Computed values

Within PBEsol, LaCo (P63/mmc) is found to have a local orbital moment on the most magnetic species of 0.028 μ_B.
Within PBE0-1/3, Ag5Te2Cl (C2/m, monoclinic) is found to have a calculated minimum direct band gap of 3.359 eV.